Calculated properties

PET-OMat-S (machine-learned potential) gives GaMnPt [F-43m] (remark: not the ground state) a heat of formation of -0.33 eV per atom.
PBE+U gives CEuPRu2 [Cmcm] a heat of formation of -0.45 eV per atom.
PBE+D3(BJ) gives Se4SnZr [P-3m1] a heat of formation of -0.85 eV per atom.
LDA predicts that InGa2Sb3 [Imm2] has a heat of formation of -0.10 eV per atom.
PBEsol predicts that Mn2NiO3 [P-3m1] (remark: doubtful) has a heat of formation of -1.00 eV per atom.
PBE predicts that LaScIn2O6 [R32] (remark: doubtful: it includes the strain energy of another functional's geometry) has a heat of formation of -2.36 eV per atom.
SCAN predicts that CoV2 [Fm-3m] has a heat of formation of 0.38 eV per atom.
r²SCAN gives fluorite silicon dioxide (remark: doubtful: it includes the strain energy of another functional's geometry) a heat of formation of -1.61 eV per atom. In the lab, SiO2 (α-quartz) shows a formation enthalpy of -910.7 kJ/mol, or -3.146 eV/atom (298 K, assessed for consistency with phase equilibria).
PBEsol predicts that CHfW [P3m1] has a heat of formation of -0.47 eV per atom.
PBE predicts that AlNbO4 (aluminium niobate) [P2/c] (remark: doubtful: it includes the strain energy of another functional's geometry) has a heat of formation of -2.77 eV per atom.
LDA gives Sn4S2SeTe [Pm] a heat of formation of -0.38 eV per atom.
PBE gives SnPbSi2P2As2 [Cm] (remark: doubtful: it includes the strain energy of another functional's geometry) a heat of formation of 0.07 eV per atom.